Computed values

orthorhombic MgRhGa₂ [Cmcm, No. 63], (010) surface plane / r²SCAN / work function Φ 3.8 eV